Computed values

Calculations on AuGaSe2 (gold gallium selenide) in P4_2/m, no. 84 with r²SCAN yield a lowest optical phonon at the zone centre (negative if imaginary) of 43.75 cm⁻¹. With r2SCAN+rVV10, we obtain for TiMnTe4 (titanium manganese telluride) in P-3m1, no. 164 ([11-20], [0001] shear strain component = +1.5%) a lowest optical phonon at the zone centre (negative if imaginary) of 20.20 cm⁻¹. Calculations on SrCdCu4O6 (strontium cadmium copper oxide) in Pmm2, no. 25 (+3.6% biaxial strain parallel to (001), zero out-of-plane strain) with GGA-PBEsol yield a lowest optical phonon at the zone centre (negative if imaginary) of 51.42 cm⁻¹. With GGA-PBEsol, we obtain for ScAg3As2O8 in C2/m a lowest optical phonon at the zone centre (negative if imaginary) of -26.50 cm⁻¹.